First-principles data

With RPBE//r2SCAN+rVV10, we obtain for the reaction O-H* + FeCp2 → O-Fe(C5H5)* + CpH (first ligand exchange) on α-cristobalite SiO2(101) with 4.9 single silanols per nm² (1.63 nm² cell) (remark: not checked against measurements) an adsorption energy before reaction (negative if bound) of 0.22 eV, a reaction energy (from the separated reactants to the separated products) of 1.72 eV and a reaction energy (from the separated reactants to the separated products, at the best site found) of 1.75 eV.